CCSD(T)//ωB97X-D3(BJ) run on gaseous HOCl, name: hypochlorous acid (remark: not checked against measurements) finished: vertical IE = 11.22 eV, first adiabatic ionization energy = 11.06 eV, AEA to a weakly bound anionic complex of fragments = 1.98 eV, VDE (fragmented anion, loosely held together) = 4.40 eV
ωB97M-V/SMD//B3LYP-D4 run on first transition state in the aqueous cleavage of the Si-Si bond of SiH(GeH3)2-SiH3 (a cluster model of SiGe) by F⁻, 3 further explicit waters, etchant at 1 mol/L, associative path; at this point: Si-F forms (remark: the vibrations don't confirm a saddle) finished: Wiberg bond index of the Si–Si bond to the leaving group = 0.98, charge of the central Si in Knizia's intrinsic atomic orbital scheme = 0.35 e, IAO atomic charge on the departing Si atom = 0.37 e, Wiberg bond index (WBI) for the incipient Si–F bond = 0.21
HSE06 on r²SCAN geometries run on a-InGaZnO (In:Ga:Zn = 1:1:2), O atom (bonded to 1 In and 3 Zn; 3.46 Å from the defect) at an O vacancy holding two H (charge +2; as one H on metal and a hydroxyl; the missing O was bonded to 2 In and 2 Zn; nearest metals Zn at 1.8 Å, In at 2.1 Å, In at 2.4 Å, Zn at 3.0 Å and Ga at 3.4 Å) (remark: such values missed their lab check; a learned potential made the glass) finished: C_Q(¹⁷O) = 2.43 MHz
optB88-vdW//rev-vdW-DF2 run on the reaction cyclo[CH2CHCHCH2CHCHCHCH]* → cyclo[CH2CHCHCHCHCHCHCH]* + H* on Cu(111) (remark: the same calculation in rev-vdW-DF2 missed its lab check) finished: activation barrier relative to the adsorbed reactant = 0.71 eV, transition-state energy referenced to the vapour-phase reactant = -0.06 eV
PBEsol run on clean Si(001)-2×1, band of the antisymmetric stretch of H bonded to two Si (one mode per cell) at the reacting site after the step Si2H6(g) → Si2H5* + H* (at the two atoms of one dimer (bare Si and bare Ge)), 2.4 nm² cell (remark: not checked against measurements; the product may have lower forms; rough, from few k-points) finished: absolute IR intensity A per cell (E ∥ surface, both directions summed) = 790 km/mol
r²SCAN+rVV10 with PBEsol's Born charges and ε∞ run on rutile TiO2 with 1 Y_Ti and 1 H_i per 16-f.u. cell, lowest-energy arrangement identified, unstressed, P1, a ≤ b in the ideal rutile setting, single-domain constant-strain response at 0 K (remark: this method missed its lab check; the rutile cell can't hold a distortion that may lower it; the cell is polar, so this may be a frozen ferroelectric's response; undoped rutile TiO2 comes out much too soft) finished: average static permittivity ⟨ε_s⟩ = 230, static dielectric constant along a = 183, zero-frequency dielectric constant for E ∥ b = 224, ε_c(0) = 282
HISS + one-dimensional multiphonon theory with HSE06 coupling run on hexagonal La2O3, V_O, at the O site with 6 La neighbors (average distance 2.73 Å), spin moment 1 μB in the +1 charge state and 0 μB in the 0 charge state (remark: other routes probably dominate; such values missed their lab check badly, and real capture can be far faster) finished: direct multiphonon electron capture cross-section at 300 K, charge state +1 = 1.2e-15 cm²
r²SCAN+rVV10 run on Ca-doped polar orthorhombic ZrO2 (Pca2₁) with Ca on 6.25% of cation sites and charge-compensating vacancies on 3.12% of O sites, σ = 0, one Zr30Ca2O62 SQS supercell, coherent polarization reversal with polar/spacer layer exchange (remark: not checked against measurements; the polar phase is strongly distorted; includes an atom's hop to another site) finished: energy barrier to polarisation reversal, ΔE_b = 30.3 meV per formula unit, ΔE(reversed − initial), same dopant site occupancy = 15.6 meV per formula unit, P_s along c (ΔP/2) = 38.7 μC cm⁻²
r²SCAN ΔSCF run on α-Al2O3 (No. 167), Rh_i, charge +3, atom: O with 3 Al at 1.86 to 2.08 Å and 1 Rh at 1.95 Å, 1.9 Å from the defect (remark: such values missed their lab check) finished: O 1s XPS chemical shift relative to the defect-free host = 1.36 eV, initial-state contribution to the O 1s core-level shift relative to the perfect crystal = 1.93 eV, final-state relaxation contribution to the O 1s BE shift from the perfect-lattice value = -0.57 eV
scalar-relativistic MP2 run on neutral Y atom interacting with a neutral In atom in vacuum, lowest state found, E(AB) − E(A) − E(B) (remark: not checked against measurements; less sure, as one determinant describes the pair poorly) finished: two-body interaction energy at 2.2 Å separation = 2.001 eV, two-body interaction energy at 2.4 Å separation = 0.287 eV, two-body interaction energy at 2.6 Å separation = -0.541 eV
a collision-limit estimate on PBE0-D3(BJ) run on the gas-phase reaction SiH2Me2 → SiH2Me + Me (remark: not checked against measurements) finished: log10 of an upper bound on the high-pressure rate constant in s⁻¹ at 200 °C = -21.4, log10 of an upper bound on the high-pressure rate constant in s⁻¹ at 300 °C = -14.4, log10 of an upper bound on the high-pressure rate constant in s⁻¹ at 400 °C = -9.5
r²SCAN-D4/SMD//B3LYP-D4 run on aqueous Si-O scission with H3PO4 as the etching species (Si(OH)3-OSiF3 cluster for SiO2), 3 added explicit waters, c(etchant) = 1 mol/L, along the associative path (remark: this method missed its lab check) finished: effective activation Gibbs energy at 25 °C (maximum rise above the lowest preceding minimum, reactants included) = 60.4 kJ mol⁻¹, log10(k_Eyring/s⁻¹) per bond at 25 °C with 1 mol/L etchant = 2.2
r²SCAN+rVV10 run on slab model of the antipolar orthorhombic Pbca HfO2 (001) surface (free-standing, 6 cation layers), top and bottom surfaces each with 2 H2O added per 52 Å², Miller indices of the 10.0 × 5.2 × 5.0 Å cell (remark: not checked against measurements; sensitive to the arrangement of H) finished: ECN of cation layer 1 from the higher-vacuum-level face = 6.2, ECN of cation layer 2 from the higher-vacuum-level face = 6.8, ECN of cation layer 3 from the higher-vacuum-level face = 6.8, ECN of cation layer 4 from the higher-vacuum-level face = 6.8, ECN of cation layer 5 from the higher-vacuum-level face = 6.8, ECN of cation layer 6 from the higher-vacuum-level face = 6.2
DD-PBE0 on HSE06 geometries run on ZnGaInO4 (No. 10), V_In-Si_Ga associate, Ga and Zn ordered in rows, charge -1, spin 1/2, on the In site with 6 O at a mean 2.19 Å, about C1 symmetry, nucleus: In with 6 O at 2.09 to 2.25 Å, 2.24 Å from the atom with the most spin (remark: the isotropic part lacks core polarization) finished: A_iso(¹¹⁵In) = -69.5 MHz, axial hyperfine parameter b for indium-115 (with A∥ = a + 2b) = -2.10 MHz
r²SCAN with HSE06 band edges run on InN, F_i, using elemental reference phases for the atomic chemical potentials (remark: an unsure finite-size correction; a lower state may be missing; not checked against measurements) finished: ΔH_f (E_F = E_VBM + E_g/2) = -0.86 eV, favoured charge state with the Fermi energy at the middle of the band gap = -1 e
r²SCAN+rVV10 run on wurtzite-phase Al0.67Sc0.33N(0001) layer between two platinum (111) contacts held at the same potential, 8 cation planes thick, ordered alloy with zigzag chains of the rarer cation, fcc Pt strained to fit the film, single domain, with 1 N added for each outermost cation at its top interface, polarized toward the top interface, at the interface that the polarization points toward (remark: not checked against measurements) finished: interface distance d from the film's terminal cations to the electrode's first atomic layer = 3.29 Å, buckling of the first electrode layer = 0.27 Å, areal charge density σ of the nearer electrode half from Bader analysis = 2.49 e/nm², ⟨q_Bader⟩ of the film's outermost N atoms = -1.46 e, furthest extent of the film's nitrogen beyond its last cation layer towards the electrode = 2.07 Å